| Crystal | Space group | System | Method | Result |
|---|---|---|---|---|
| AgAu$_2$Pd$_5$ | Cmmm, No. 65 | - | r2SCAN | average DOS within approximately ±0.4 eV of the Fermi level 1.062 states/eV per atom; Hill-averaged shear modulus G$_H$ 46.01 GPa; Young's modulus (Voigt–Reuss–Hill average) 126.3 GPa; formation energy referenced to the Cmmm phases of Pd$_5$Ag$_3$ and Pd$_5$Au$_3$ -12.13 meV per atom; polycrystalline Poisson's ratio ν (Hill average) 0.373; v$_L$ (polycrystal) 4.086 km s⁻¹ |
| AlMgPt$_6$ | P4/mmm, No. 123 | neutral vacancy on the Al sublattice (VAl), 32 atoms/cell | HSE06 | average DOS within approximately ±0.4 eV of the Fermi level 0.587 states/eV per atom |
| CSi$_5$Sn$_2$ | Pm, No. 6 | As atom occupying a C lattice site (AsC), 1 out of 4 | optB88-vdW | average DOS within approximately ±0.4 eV of the Fermi level 0.200 states/eV per atom |
| TaTi2SnS8 | C2/m | - | rev-vdW-DF2 | average DOS within approximately ±0.4 eV of the Fermi level 0.356 states/eV per atom |